clean TiN(100), MoO2Cl2 adsorbed on a full inhibitor layer of benzaldehyde (bound by benzaldehyde → benzaldehyde*; 2.2 per nm²), surface cell area 1.78 nm², p = 10 Pa | transition-state theory on r2SCAN+rVV10 (remark: not checked against measurements; its electronic state is in doubt; with estimated vibrations) | log10(θ) at adsorption-desorption equilibrium for the intact molecule, 400 °C, reactions ignored -0.4
bare NiAl(110), methoxo(methyl)bis(methylcyclopentadienyl)hafnium adsorbed, 0.92 nm² cell, gas at 10 Pa | transition-state theory on r2SCAN+rVV10 (remark: not checked against measurements) | log10(θ) at adsorption-desorption equilibrium for the intact molecule, 250 °C, reactions ignored -5.4
methylated amorphous SiO2 (a model of SiOCH), with 2.8 Si-CH3 and 1.4 OH per nm², dicobalt hexacarbonyl tert-butylacetylene adsorbed on a full inhibitor layer of (dimethylamino)trimethylsilane (bound by SiMe3(NMe2) + H* → SiC3H9* + C2H7N; 0.7 per nm²), 1.45 nm² cell, gas at 10 Pa | transition-state theory on optB88-vdW//r2SCAN+rVV10 (remark: not checked against measurements; one patch of a glass that a learned potential made; the slab may have a lower form; with estimated vibrations) | log10(θ) at adsorption-desorption equilibrium for the intact molecule, 250 °C, reactions ignored -5.9
amorphous WO3 with 4.1 OH/nm² (model of the native oxide on W), (1-ethyl-1,4-cyclohexadiene)(ethylbenzene)ruthenium adsorbed, surface cell area 1.46 nm², p = 10 Pa | transition-state theory on r2SCAN+rVV10 (remark: not checked against measurements; an electron probably moves on adsorption; crowded by its periodic images; one patch of a glass that a learned potential made; the adsorbed molecule is an ion) | log10(θ) at adsorption-desorption equilibrium for the intact molecule, 250 °C, reactions ignored -3.2
a-Si3N4 with an areal density of 4.3 per nm² for NH2 and 4.3 per nm² for NH, HfCl4 adsorbed on a full inhibitor layer of octylphosphonic acid (bound by OctPO3H2 + NH2* → PC8H18O3* + NH3; 4.3 per nm²), surface cell area 1.16 nm², p = 10 Pa | transition-state theory on HSE06-D3(BJ)//r2SCAN+rVV10 (remark: not checked against measurements; one patch of a glass that a learned potential made; the slab has a lower form; with estimated vibrations) | log10(θ) at adsorption-desorption equilibrium for the intact molecule, 250 °C, reactions ignored -8.8
amorphous Al2O3 with 7.2 OH per nm², H2 adsorbed on a full inhibitor layer of butyl(dimethylamino)dimethylsilane (bound by SiMe2(nBu)(NMe2) + H* → SiC6H15* + C2H7N; 2.7 per nm²), 1.11 nm² cell, gas at 10 Pa | transition-state theory on HSE06-D3(BJ)//r2SCAN+rVV10 (remark: r2SCAN+rVV10 missed its lab check on layers' densities and losses; one patch of a glass that a learned potential made; the slab has a lower form) | log10(θ) at adsorption-desorption equilibrium for the intact molecule, 250 °C, reactions ignored -9.2
Cu(111) (clean surface), bis(ethylcyclopentadienyl)ruthenium adsorbed on a full inhibitor layer of thiophene (bound by thiophene → C4H3S* + ½ H2; 4.7 per nm²), surface cell area 1.48 nm², p = 10 Pa | transition-state theory on r2SCAN+rVV10 (remark: not checked against measurements; with estimated vibrations) | log10(θ) at adsorption-desorption equilibrium for the intact molecule, 250 °C, reactions ignored -7.1
Co(0001) (clean surface), dichlorobis(cyclopentadienyl)hafnium adsorbed, surface cell area 0.84 nm², p = 10 Pa | transition-state theory on optB88-vdW//r2SCAN+rVV10 (remark: not checked against measurements; crowded by its periodic images; the adsorbed molecule has a nearly broken bond) | log10(θ) at adsorption-desorption equilibrium for the intact molecule, 250 °C, reactions ignored 0.0
bare Mo(110), bis(acetylacetonato)dicarbonylruthenium adsorbed, 1.54 nm² cell, gas at 10 Pa | transition-state theory on rev-vdW-DF2//r2SCAN+rVV10 (remark: this method missed its lab check on desorption; the adsorbed molecule has a nearly broken bond) | log10(θ) at adsorption-desorption equilibrium for the intact molecule, 250 °C, reactions ignored 0.0
bare Ge(100), with buckled dimers (p(2×2)), Si3H8 adsorbed, 1.28 nm² cell, gas at 10 Pa | transition-state theory on r2SCAN+rVV10 | log10(θ) at adsorption-desorption equilibrium for the intact molecule, 250 °C, reactions ignored -7.0
amorphous HfO2 with 6.7 OH per nm², H2O adsorbed on a full inhibitor layer of 1-hexyne (bound by BuCCH + OH* → C6H9* + H2O; 5.0 per nm²), 1.19 nm² cell, gas at 10 Pa | transition-state theory on optB88-vdW//r2SCAN+rVV10 (remark: r2SCAN+rVV10 missed its lab check on layers' densities and losses; one patch of a glass that a learned potential made; the reference surface relaxed to a lower form) | log10(θ) at adsorption-desorption equilibrium for the intact molecule, 250 °C, reactions ignored -4.3
Pt(111) (clean surface), H2 adsorbed on a full inhibitor layer of acetylacetone (enol) (bound by Hacac → C5H7O2* + ½ H2; 2.4 per nm²), surface cell area 1.67 nm², p = 10 Pa | transition-state theory on optB88-vdW//r2SCAN+rVV10 (remark: r2SCAN+rVV10 missed its lab check on layers' densities and losses) | log10(θ) at adsorption-desorption equilibrium for the intact molecule, 250 °C, reactions ignored -6.8
W(110) surface covered by half a monolayer of oxygen on triply coordinated sites in a (2×1) pattern, bis(ethylcyclopentadienyl)ruthenium adsorbed, surface cell area 1.13 nm², p = 10 Pa | transition-state theory on r2SCAN+rVV10 (remark: not checked against measurements) | log10(θ) at adsorption-desorption equilibrium for the intact molecule, 250 °C, reactions ignored -3.8
Ru(0001) (clean surface), tricarbonyl(trimethylenemethane)ruthenium adsorbed on a full inhibitor layer of butanoic acid (bound by nPrCOOH → C4H7O2* + ½ H2; 6.3 per nm²), surface cell area 1.57 nm², p = 10 Pa | transition-state theory on optB88-vdW//r2SCAN+rVV10 (remark: not checked against measurements; with estimated vibrations) | log10(θ) at adsorption-desorption equilibrium for the intact molecule, 250 °C, reactions ignored -10.0
Rh(111) (clean surface), MoO2Cl2 adsorbed on a full inhibitor layer of butanethiol (bound by BuSH → C4H9S* + ½ H2; 7.0 per nm²), less one molecule per cell,, surface cell area 0.99 nm², p = 10 Pa | transition-state theory on r2SCAN+rVV10 (remark: not checked against measurements; r2SCAN+rVV10's magnetism here may be an artefact; the reference layer relaxed to a lower form; with estimated vibrations) | log10(θ) at adsorption-desorption equilibrium for the intact molecule, 400 °C, reactions ignored -8.2
wurtzite CoO(0001) with 5.7 bridging OH per nm² (a model of cobalt's native oxide), bis(ethylcyclopentadienyl)ruthenium adsorbed on a full inhibitor layer of 3-hexyne (bound by hexyne + H* → C6H11*; 2.8 per nm²), 1.40 nm² cell, gas at 10 Pa | transition-state theory on optB88-vdW//r2SCAN+rVV10 (remark: not checked against measurements; this method nearly closes the oxide's gap; with estimated vibrations) | log10(θ) at adsorption-desorption equilibrium for the intact molecule, 250 °C, reactions ignored -6.9